DFT results

a Si vacancy near the interface of SiO2 on Si0.75Ge0.25(001) strained to Si, 4.8 Å into the Si0.75Ge0.25 from interface 2, at a site bonded to 1 Ge + 3 Si; r2SCAN meta-GGA (remark: one site in one model; one charge is only metastable; a nearby site is lower; a lower state of another sort isn't counted; the same calculation in HSE06 missed its lab check); transition level above valence band of Si0.75Ge0.25 (+1/0): -0.24 eV
Si vacancy with added 2 H near the interface of HfO2/SiO2 on Si0.75Ge0.25(001) strained to Si, 3.1 Å into the Si0.75Ge0.25 from interface 1, the upper (001) face of Si0.75Ge0.25 against SiO2; HISS (remark: one site in one model; the same calculation in HSE06 missed its lab check); transition level above valence band of Si0.75Ge0.25 (0/-1): 0.88 eV
a Si vacancy near the interface of pseudomorphic Si0.75Ge0.25 on Si(001), 4.8 Å into the Si0.75Ge0.25 from interface 1, at a site bonded to 4 Si; HISS (remark: one site in one model; one charge is only metastable; the defect moves or rebonds away from this site; the same calculation in HSE06 missed its lab check); transition level above valence band of Si0.75Ge0.25 (+2/+1): -0.09 eV